First-principles data

Crystal  Space group  Case  Method  Remark  Result
α-AlF3 (11-20)  -  reaction Al* + 3 F* + 3 HI(g) → Al vacancy + AlI3(g) + 3 HF(g) at a top Al atom (originally bonded to 5 F), simulation cell with a 1.39 nm² cross-section parallel to the surface  rev-vdW-DF2//r²SCAN+rVV10  r2SCAN+rVV10 missed its lab check on which materials etch  overall energy of reaction per atom etched 4.53 eV
bare Ru(0001)  -  Ti atom (bonded to 4 I, and to Ru of the surface) of intact adsorbed TiI4, coverage 0.99 per nm²  RPBE ΔSCF on r²SCAN+rVV10 geometries  not checked against measurements; partly dissociated, with a bond stretched by over 18%; at best metastable, as a reacted form is lower; less sure for a transition metal in a compound  core-level Ti 2p3/2 binding-energy shift (relative to Ti bonded to 4 I in gaseous titanium tetraiodide, after adding the adsorbate-free surface's work function) -3.65 eV
amorphous In-Zn mixed oxide with a molar In-to-Zn ratio of 1:1  -  Zn atom (bonded to 4 O; 2.79 Å from the defect) at interstitial H (charge -1; as a hydroxyl; nearest metals Zn at 2.4 Å, Zn at 2.5 Å, Zn at 2.8 Å, Zn at 2.8 Å and Zn at 2.8 Å)  LAK on r²SCAN geometries  such values missed their lab check; a learned potential made the glass; it may ionize in a larger cell; metals trap two of the electrons, and in HSE06 such forms are almost never as stable as charge +1  C_Q (e²qQ/h) of ⁶⁷Zn -16.6 MHz
ordered Ga0.75Al0.25P  P-43m  Rh substitutional on Al, alloy with ordered site occupancies  r2SCAN  the spin is unsure  unpaired electron count at charge +2 0.0
β-Ga2O3(010) with 5.8 terminal (μ1) OH and 5.8 bridging OH per nm²  -  reaction O-H* + SiH2Cl2 → O-SiH2Cl* + HCl (first ligand exchange), calculated in a cell of 1.37 square nanometers  HSE06-D3(BJ)//r²SCAN+rVV10  not checked against measurements  final-state energy with the by-product desorbed, referenced to the isolated reactants (best site found) -0.55 eV
adlayer of CuCp on Al/Cu-terminated θ-CuAl2(101)  -  1.88 nm² of surface per periodic cell  optB88-vdW//rev-vdW-DF2  not checked against measurements  mean formation energy per adsorbate at 0.5 per nm², against Cu(s), CH4(g) and H2(g) 5.07 eV; mean formation energy per adsorbate at 1.1 per nm², against Cu(s), CH4(g) and H2(g) 5.08 eV; mean formation energy per adsorbate at 2.7 per nm², against Cu(s), CH4(g) and H2(g) 5.26 eV; mean formation energy per adsorbate at 3.2 per nm², against Cu(s), CH4(g) and H2(g) 5.36 eV; mean formation energy per adsorbate at 4.3 per nm², against Cu(s), CH4(g) and H2(g) 5.48 eV; mean formation energy per adsorbate at 5.3 per nm², against Cu(s), CH4(g) and H2(g) 6.03 eV
Au_n cluster (n = 5) adsorbed on a 1T-phase SnS2 monolayer  -  most stable structure located, not reacted with the substrate  r²SCAN+rVV10  this method missed its lab check; rests on an intact structure that is metastable against reacting with the surface  per-atom dissociation energy of the supported cluster into isolated adatoms 0.99 eV; energy to remove one atom from the cluster as an isolated adatom 1.63 eV
Zn single atom + V_S(top) in free-standing GaS monolayer  -  -  r²SCAN+rVV10  not checked against measurements; a lower state that displaces an atom of the sheet isn't counted  penetration barrier through the sheet from the most stable site 1.64 eV